First-principles data

DFT-HSE06 gives trigonal Mo₂AlRbO₈ [P-3m1] a calculated band gap Eg of 5.4 eV.

r²SCAN+rVV10 predicts that Rb2Pb2Se3 [I213] has a formation energy of -0.9 eV atom⁻¹.